Simulation summary

orthorhombic TiMoPt2Al4 (Pmmm, No. 47) by AM05 → formation energy -0.59 eV atom⁻¹